- the gas-phase abstraction Zn(CH3)2 + OH → Zn(CH2)(CH3) + H2O: ωB97M-V//ωB97X-D3(BJ) (remark: this method missed its lab check on activation energies) activation enthalpy at 298 K (from separated reactants, doublet path) -17.5 kJ/mol
- oxidative addition reaction Rh(CH₂CHCH₂)(CO) + H₂O → RhH(CH₂CHCH₂)(OH)(CO) in the gas phase: PW6B95-D3(BJ)//ωB97X-D3(BJ) (remark: the same calculation in ωB97M-V missed its lab check on activation energies) activation enthalpy at 298 K (from separated reactants, singlet path) 54.3 kJ/mol
- gas-phase addition of SiH₄ to WO₂Cl₂ to form WH(O)(SiH₃O)Cl₂: PBE0-D3(BJ)//ωB97X-D3(BJ) (remark: not checked against measurements) activation enthalpy at 298 K (from separated reactants, singlet path) 54.4 kJ/mol
- gas-phase ligand exchange Si(CH3)3(N(CH3)2) + BH3 → SiH(CH3)3 + BH2N(CH3)2: ωB97M-V//ωB97X-D3(BJ) (remark: not checked against measurements) activation enthalpy at 298 K (from separated reactants, singlet path) -34.2 kJ/mol
- gas-phase reaction HfCp(OiPr)3 → HfCpH(OiPr)2 + Me2CO: PBE0-D3(BJ) (remark: not checked against measurements; the saddle lies below the separated products) activation enthalpy at 298 K (one step) 199.3 kJ/mol, activation entropy at 298 K and 1 bar (one step) 2 J/(mol K)
- gas-phase reaction Al(CH3CH(CH2)CH3)3 → AlH(CH3CH(CH2)CH3)2 + CH3C(CH2)CH3: PBE0-D3(BJ) (remark: the same calculation in ωB97M-V missed its lab check on main-group barriers; the saddle lies below the separated products) activation enthalpy at 298 K (one step) 99.1 kJ/mol, activation entropy at 298 K and 1 bar (one step) 1 J/(mol K)
- gas-phase reaction WCl5 + HOSiH2OSiH2OH → W(OSiH2OSiH2OH)Cl4 + HCl, second reactant: a molecular model of a pair of neighbouring silanols; surface modeled: silica: ωB97M-V//ωB97X-D3(BJ) (remark: not checked against measurements; a proton relay through the neighboring OH wasn't searched, and can be far lower; strong spin-orbit coupling is left out) activation enthalpy at 298 K (from separated reactants, doublet path) -21.5 kJ/mol
- gas-phase reaction PdCp(allyl) + H2O → Pd(allyl)(OH) + CpH: ωB97M(2)//PBE0-D3(BJ) (remark: not checked against measurements; the saddle lies below the separated products; the barrier from the reactants' complex may be much higher) activation enthalpy at 298 K (one step, from separated reactants) 79.1 kJ/mol
- the gas-phase ligand exchange SiCl4 + Al(C2H5)3 → SiCl3CH2CH3 + Al(C2H5)2Cl: r²SCAN-D4//ωB97X-D3(BJ) (remark: not checked against measurements) activation enthalpy at 298 K (from separated reactants, singlet path) 68.0 kJ/mol
- gas-phase silylation Mo(CH2CHCH2)Cp(CO)2 + Si2H6 → Mo(SiH3)Cp(CO)2 + SiH3CH2CHCH2: ωB97M-V//ωB97X-D3(BJ) (remark: not checked against measurements) activation enthalpy at 298 K (from separated reactants, singlet path) 184.7 kJ/mol
- the gas-phase reaction Si(OMe)3(StBu) → Si(OMe)3(SH) + Me2C=CH2: r²SCAN-D4//PBE0-D3(BJ) (remark: not checked against measurements) activation enthalpy at 298 K (one step) 178.0 kJ/mol
- the gas-phase reaction AlH2(dmap) → AlH(CH3N(CH2)CH2CH(CH3)O) + H2, dmap: 1-dimethylamino-2-propoxide: PBE0-D3(BJ) (remark: the same calculation in ωB97M-V missed its lab check on main-group barriers) activation enthalpy at 298 K (one step) 211.9 kJ/mol, activation entropy at 298 K and 1 bar (one step) -8 J/(mol K)
- gas-phase reaction HfCpCl3 + Si(OH)(NH2)3 → Hf(OSi(NH2)3)Cl3 + CpH, second reactant: a molecular model of a silanol on nitride; surface modeled: silicon nitride: ωB97M-V//ωB97X-D3(BJ) (remark: not checked against measurements; another of the model's groups binds in the highest saddle, which may lie too low) activation enthalpy at 298 K (from separated reactants, singlet path) 15.3 kJ/mol
- gas-phase addition of HCl to VOCl₃ to form V(OH)Cl₄: PBE0-D3(BJ)//ωB97X-D3(BJ) (remark: not checked against measurements) activation enthalpy at 298 K (from separated reactants, singlet path) 97.1 kJ/mol
- gas-phase reaction SiH2(CH3)2 → Si(CH3)2 + H2: r²SCAN-D4//PBE0-D3(BJ) (remark: the same calculation in ωB97M-V missed its lab check on main-group barriers) activation enthalpy at 298 K (one step) 260.4 kJ/mol
- gas-phase reaction SiMe3(NHiPr) → SiMe3(NH2) + propene: PBE0-D3(BJ) (remark: not checked against measurements) activation enthalpy at 298 K (one step) 280.0 kJ/mol, activation entropy at 298 K and 1 bar (one step) -7 J/(mol K)
- gas-phase reaction Si(NMe2)3(OEt) → SiH(NMe2)3 + MeCHO: ωB97M(2)//PBE0-D3(BJ) (remark: not checked against measurements) activation enthalpy at 298 K (one step) 298.1 kJ/mol
- gas-phase reaction Al(CH3CH(CH2)CH3)2(acac) → AlH(CH3CH(CH2)CH3)(acac) + CH3C(CH2)CH3, acac: acetylacetonate: rev-vdW-DF2//PBE0-D3(BJ) (remark: the same calculation in ωB97M-V missed its lab check on main-group barriers) activation enthalpy at 298 K (one step) 175.4 kJ/mol
- gas-phase silylation MoO2(acac)2 + Si2H6 → MoO2(SiH3)(acac) + SiH3OC(CH3)(CHC(CH3)(O)), acac: acetylacetonate: PBE0-D3(BJ)//ωB97X-D3(BJ) (remark: not checked against measurements; part of the path wasn't followed, so the barrier may be higher) activation enthalpy at 298 K (from separated reactants, singlet path) 162.7 kJ/mol
- oxidative addition reaction Mo(C₆H₆)(CO)₂ + NH₃ → MoH(C₆H₆)(NH₂)(CO)₂ in the gas phase: PW6B95-D3(BJ)//ωB97X-D3(BJ) (remark: the same calculation in ωB97M-V missed its lab check on activation energies) activation enthalpy at 298 K (from separated reactants, singlet path) 42.6 kJ/mol
- gas-phase reaction Al(CH3CH(CH2)CH3)2(CH3) → Al(CH3CH(CH2)CH3)(CH3)2 + CH3CHCH2: rev-vdW-DF2//PBE0-D3(BJ) (remark: the same calculation in ωB97M-V missed its lab check on main-group barriers) activation enthalpy at 298 K (one step) 127.9 kJ/mol
- gas-phase reaction Pb(OiPr)2 → PbH(OiPr) + Me2CO: PBE0-D3(BJ) (remark: not checked against measurements; the saddle lies below the separated products) activation enthalpy at 298 K (one step) 89.8 kJ/mol, activation entropy at 298 K and 1 bar (one step) -9 J/(mol K)
- gas-phase silylation reaction SnCl₂ + SiH₄ → Sn(SiH₃)Cl + HCl: CCSD(T)//ωB97X-D3(BJ) (remark: not checked against measurements; its basis overbinds saddles with such heavy atoms, so the barrier is probably too low) activation enthalpy at 298 K (from separated reactants, singlet path) 141.0 kJ/mol
- gas-phase reaction SnH3(vinyl) → SnH2 + C2H4: r²SCAN-D4//PBE0-D3(BJ) (remark: not checked against measurements) activation enthalpy at 298 K (one step) 197.3 kJ/mol
- gas-phase protolysis SiH3N(CH3)2 + N2H4 → SiH2(N(CH3)2)(NHNH2) + H2: r²SCAN-D4//ωB97X-D3(BJ) (remark: the same calculation in ωB97M-V missed its lab check on activation energies) activation enthalpy at 298 K (from separated reactants, singlet path) 111.8 kJ/mol
- the gas-phase reaction SiBr4 + NH3 → SiBr3(NH2) + HBr: CCSD(T)//PBE0-D3(BJ) (remark: not checked against measurements; the barrier from the reactants' complex may be much higher) activation enthalpy at 298 K (one step, from separated reactants) 61.1 kJ/mol
- gas-phase conversion of MoF₅ to MoClF₄ via protonolysis by HCl with release of HF: r²SCAN-D4//ωB97X-D3(BJ) (remark: the same calculation in ωB97M-V missed its lab check on activation energies; the saddle lies below the separated products) activation enthalpy at 298 K (from separated reactants, doublet path) -12.7 kJ/mol
- gas-phase protolysis CoCp2 + CH3OH → Co(CH3O)Cp + CpH: PW6B95-D3(BJ)//ωB97X-D3(BJ) (remark: the same calculation in ωB97M-V missed its lab check on activation energies) activation enthalpy at 298 K (from separated reactants, doublet path) 107.6 kJ/mol
- the gas-phase reaction Mo(OiPr)6 → Mo(OH)(OiPr)5 + propene: r²SCAN-D4//PBE0-D3(BJ) (remark: not checked against measurements) activation enthalpy at 298 K (one step) 215.3 kJ/mol
- the gas-phase reaction AlMeCl2 + NH3 → AlCl2(NH2) + CH4: CCSD(T)//PBE0-D3(BJ) (remark: not checked against measurements; the barrier from the reactants' complex may be much higher) activation enthalpy at 298 K (one step, from separated reactants) 17.6 kJ/mol
- gas-phase reaction MoO2(acac)2 → MoO2(CH3C(O)CHC(CH2)O) + Hacac, Hacac: acetylacetone (enol), acac: acetylacetonate: r²SCAN-D4//PBE0-D3(BJ) (remark: the same calculation in ωB97M-V missed its lab check on main-group barriers; the saddle lies below the separated products) activation enthalpy at 298 K (one step) 157.9 kJ/mol
- the gas-phase protolysis Ir(EtCp)(chd) + CH3OH → Ir(CH3O)(chd) + EtCpH, EtCpH: 1-ethylcyclopentadiene, chd: 1,3-cyclohexadiene: PW6B95-D3(BJ)//ωB97X-D3(BJ) (remark: the same calculation in ωB97M-V missed its lab check on activation energies; the saddle lies below the separated products; part of the path wasn't followed, so the barrier may be higher) activation enthalpy at 298 K (from separated reactants, singlet path) 149.0 kJ/mol